## P4SiSe8 [F-43m]
SevenNet-0 (machine-learned potential) results
lowest optical phonon at the zone centre (negative if imaginary): -98.08 cm⁻¹

## Y2Sc2BiSe3 [Cmmm]
PBEsol results
lowest optical phonon at the zone centre (negative if imaginary): 54.40 cm⁻¹

## Zr4Ru [R-3m]
PBEsol results
lowest optical phonon at the zone centre (negative if imaginary): 113.3 cm⁻¹
reflectance at 589 nm: 58.38 %
refractive index at 589 nm: 3.591
refractive index at 193 nm: 0.915
extinction coefficient at 193 nm: 2.436

## RaSr2Hg6As6 [#162]
PET-MAD-S 1.6 (machine-learned potential) results
lowest optical phonon at the zone centre (negative if imaginary): 33.05 cm⁻¹

## In2Ga2NAs3 [#156]
SevenNet-l3i5 (machine-learned potential) results
lowest optical phonon at the zone centre (negative if imaginary): 23.44 cm⁻¹

## C5FeS5 [#15], under an applied pressure of 2 GPa
rVV10 results
lowest optical phonon at the zone centre (negative if imaginary): 27.38 cm⁻¹

## KLiPb2S3 [#8]
r2SCAN results
lowest optical phonon at the zone centre (negative if imaginary): 40.74 cm⁻¹
mean electronic relative permittivity: 5.518
long-wavelength refractive index (mean over directions): 2.349

## Cu2ZrS3 [#11]
rVV10 results
lowest optical phonon at the zone centre (negative if imaginary): 15.52 cm⁻¹